| Formula | Space group | System | Method | Remark | Result |
|---|---|---|---|---|---|
| anatase cell of 24 TiO2 units in which scandium replaces 2 of the titanium atoms and 1 oxygen atom is missing | - | lowest arrangement found, stress-free, space group Pmm2, the ideal anatase cell's axes a ≤ b | LDA | the same calculation in r2SCAN+rVV10 missed its lab check | soft TO mode frequency for E ∥ a 253 cm-1; soft-mode frequency (E ∥ b) 252 cm-1; c-axis soft-mode frequency 334 cm-1; fraction of the a-axis ionic permittivity due to the soft mode 0.24; Δε_soft/ε_ion along b 0.44; ratio of the soft-mode dielectric strength to the ionic permittivity along c 0.38 |
| gaseous TeI⁻ | - | anion of: tellurium monoiodide | ωB97M-V//ωB97X-D3(BJ) | - | multiplicity of the electronic ground state 1 |
| wurtzite BeO | P6_3mc | vacant O lattice site, charge +2, no free-carrier scattering, 1e20 defects/cm³, 300 K, relaxation-time approximation | PBEsol (partly with r2SCAN force constants) + T-matrix and Boltzmann transport | the same calculation in r2SCAN missed its lab check on dopants that give free carriers; the defect's scattering is probably a little low; a lower structure may have been missed; this charge state may not be the stable one | frequency at which the cumulative κL reaches 50% of its total 6.3 THz; Λph at 50% cumulative κph 73 nm |
| diffusion of the Co self-interstitial along the coincidence interface of B20 CoSi(001) with Ru(0001) | - | matched at 5:15 surface cells, rotated by 11.6°, Ru strained by 2.5% and -1.4% | r2SCAN | this method missed its lab check; an idealized interface; the defect's lowest form includes an antisite, and might come apart; the host has moments that may be an artifact; not relaxed in its magnetic state; the interface was relaxed in a higher electronic state | point-defect segregation energy from bulk CoSi (negative if exothermic) -2.86 eV |
| amorphous HfO2 with 6.7×10¹⁴ OH/cm² | - | reaction HfCl4 → HfCl3* + Cl* at a full inhibitor layer of (dimethylamino)trimethylsilane (bound by SiMe3(NMe2) + H* → SiC3H9* + C2H7N; 2.5 per nm²), less one molecule per cell,, 1.19 nm² cell | optB88-vdW//r2SCAN+rVV10 | not checked against measurements; in the adsorbed product the ligand only bridges to the surface; one patch of a glass that a learned potential made | ΔE_rxn (separated reactants → adsorbed products) -2.06 eV |
| cubic copper oxide Cu2O | Pn-3m | arsenic at the copper position | r2SCAN with HSE06 band edges | spin-orbit coupling matters here, and is left out; a charge may not be stable | transition level ε(1+/0) measured from the VBM 0.89 eV; transition level ε(1+/0) measured down from the CBM 1.14 eV; transition level ε(0/1-) measured from the VBM 1.04 eV; transition level ε(0/1-) measured down from the CBM 0.99 eV; transition level ε(1-/2-) measured from the VBM 1.95 eV; transition level ε(1-/2-) measured down from the CBM 0.08 eV |
| Ru(0001) fully covered with fcc-site H | - | C atom (in C6H12; bonded to 2 H and 2 C; one of 2 alike) of reacted 3-hexyne (turned into C6H11 (with H from the slab, on H and Ru)), coverage 0.99 per nm² | r2SCAN on r2SCAN+rVV10 geometries | other products may be lower | Bader atomic charge q(C) in the electronic ground state 0.02 e; C Bader charge (core-hole state, incl. hole charge) -1.05 e; ΔN_Bader of the adsorbate (core-hole state minus ground state, overestimates charge transfer) 0.56; range of initial-state C 1s core-level shifts among like atoms (max − min) 0.13 eV |
| amorphous HfO2 and amorphous SiO2 between TiN(001) electrodes with 1.7 more O per nm² | - | added Si atom (bonded to 4 O at 1.62 to 1.68 Å; 3.4 Å into the amorphous HfO2 from the electrode's outer plane) at Si on Hf's site (3.4 Å into the amorphous HfO2 from the electrode's outer plane) in a stack | r2SCAN ΔSCF | atoms' shifts narrowly missed their lab check; one small model of the interface; includes a wider rearrangement of the stack; the oxide's binding energies are probably too high | Si 2p core-electron binding energy (CEBE) from the Fermi level, with one-line calibration to experiment 103.18 eV |
| tBuNH2 adsorbed on Si0.5Ge0.5(100)-(2×1), with one H on each dimer atom | - | coverage 0.82 per nm², intact | HSE06-D3//r2SCAN+rVV10 | not checked against measurements; one random arrangement of the alloy | adsorption energy E_ads (negative = exothermic) -0.42 eV |
| 2×1-reconstructed Si(100) with both atoms of each dimer terminated by one H apiece | - | bis(ethylcyclopentadienyl)ruthenium adsorbed on a full inhibitor layer of butylphosphonic acid (bound by BuPO3H2 + H* → PC4H10O3* + H2; 5.1 per nm²), less one molecule per cell,, 1.18 nm² cell | optB88-vdW//r2SCAN+rVV10 | not checked against measurements | molecular adsorption energy, E(surface + molecule) − E(surface) − E(molecule) -1.02 eV |
| the gas-phase dissociative ionization e⁻ + GeH2(OMe) → GeH(OMe) + H⁺ + 2 e⁻ | - | - | r2SCAN-D4//ωB97X-D3(BJ) | not checked against measurements | 0 K thermochemical limit for the reaction 15.50 eV |
| amorphous Si3N4 with 4.3 NH2 and 4.3 NH per nm² | - | tricarbonyl(trimethylenemethane)ruthenium adsorbed on a full inhibitor layer of benzoic acid (bound by PhCOOH + NH2* → C7H5O2* + NH3; 4.3 per nm²), less one molecule per cell,, 1.16 nm² cell, gas at 10 Pa | transition-state theory on optB88-vdW//r2SCAN+rVV10 | not checked against measurements; one patch of a glass that a learned potential made; the slab has a lower form; with estimated vibrations | common logarithm of the fraction of sites occupied by the intact molecule at equilibrium at 250 °C, disregarding reactions -7.2 |
| gas-phase ion-pair formation e⁻ + GeCl3(OtBu) → GeCl2(OtBu)⁺ + Cl⁻ + e⁻ | - | - | r2SCAN-D4//ωB97X-D3(BJ) | not checked against measurements | 0 K thermochemical limit for the reaction 7.95 eV |
| amorphous Ga-Zn oxide (Ga:Zn = 5:1) | - | Ga atom (bonded to 5 O; 3.98 Å from the defect) at an O vacancy holding one H (charge +1; as H on metal; the missing O was bonded to 3 Ga; nearest metals Ga at 2.0 Å, Ga at 2.4 Å, Ga at 2.5 Å, Ga at 3.1 Å and Zn at 3.5 Å) | r2SCAN | not checked against measurements; a learned potential made the glass; without the cell's charged background, about 0.2 eV higher per unit of positive charge; with the core hole its sign may differ | Ga 1s binding energy shift in the initial-state approximation, relative to the Ga mean in the pristine film -0.29 eV; change in the atom's initial-state Ga 1s binding energy on introducing the defect -0.09 eV |
| Ir(111) with one fcc-bound O atom per four top-layer Ir atoms (2×2 periodicity) | - | C atom (bonded to 3 F and C) of intact adsorbed CF3COOH, coverage 0.98 per nm² | RPBE ΔSCF on r2SCAN+rVV10 geometries | not checked against measurements; at best metastable, as a reacted form is lower; a bond of the surface opens | C 1s binding energy shift with respect to C bound to 3 F and another C in gaseous CF3COOH (adsorbate-free surface's work function added) -2.32 eV |
| a-InGaZnO4 | - | Zn atom (bonded to 4 O; to 5 O without the defect; 3.59 Å from the defect) at an O vacancy holding two H (charge +2; as one H on metal and a hydroxyl; the missing O was bonded to 3 In; nearest metals In at 2.0 Å, In at 2.1 Å, In at 2.3 Å, Zn at 3.1 Å and In at 3.2 Å) | HSE06 on r2SCAN geometries | such values missed their lab check; a learned potential made the glass | ⁶⁷Zn quadrupole coupling C_Q (eQV_zz/h) -24.8 MHz |